When Sc2CdO4 [R3m, no. 160] is calculated with DFT-LDA (remark: doubtful: it includes the strain energy of another functional's geometry), the formation energy per atom is -3.12 eV/atom.
When PbCdSn2Se4 [Pmmm, no. 47] is calculated with HSE06 hybrid DFT, the formation energy per atom is -0.49 eV/atom.
When HfTiTa6Si4 [Amm2] is calculated with r2SCAN meta-GGA, the formation energy per atom is -0.65 eV/atom.
When ZnSiO3 [Pm-3m] is calculated with MACE-MPA-0 (machine-learned potential), the formation energy per atom is -1.90 eV/atom. When ZnSiO3 (phase not stated) is measured, the formation enthalpy is -1262 kJ/mol.
We ran PET-MAD-S 1.6 (machine-learned potential) on Cu2InAlSe3S [P1, no. 1] and found that its formation energy per atom is -0.69 eV/atom.
We ran DFT (PBEsol) on TiGe3 [I4/mmm, no. 139] and found that its formation energy per atom is -0.13 eV/atom.
We ran DFT (PBEsol) on In4NAs2P [P3m1, no. 156] and found that its formation energy per atom is 0.01 eV/atom.
When ScAlO3 [R-3] is calculated with DFT (PBEsol), the formation energy per atom is -3.31 eV/atom.
We ran DFT-LDA on cadmium selenate [Pmn2_1, no. 31] (remark: doubtful: it includes the strain energy of another functional's geometry) and found that its formation energy per atom is -1.11 eV/atom. In experiments on CdSeO4 (phase not stated), the formation enthalpy is -633 kJ/mol, or -1.093 eV/atom (single crystal, 298 K).
We ran DFT-LDA on IrNiSi4 [R-3m] and found that its formation energy per atom is -0.50 eV/atom.
We ran WC on RhIn2 [Fm-3m] and found that its formation energy per atom is -0.32 eV/atom.
We ran r²SCAN+D3(BJ) on ScBiSe2Cl2 [Cm] and found that its formation energy per atom is -1.50 eV/atom.
When CaGeTe2 [R-3m, no. 166] is calculated with DFT-LDA, the formation energy per atom is -0.83 eV/atom.
When Pd4Zn2InSn [P4/mmm, no. 123] is calculated with PET-OMAD-S (machine-learned potential), the formation energy per atom is -0.53 eV/atom.
We ran SevenNet-0 (machine-learned potential) on ordered Al0.25Ga0.75Se [C2, no. 5] and found that its formation energy per atom is -0.51 eV/atom.
We ran HSE06 hybrid DFT on CuGaSTe [I2_12_12_1, no. 24] and found that its formation energy per atom is -0.52 eV/atom.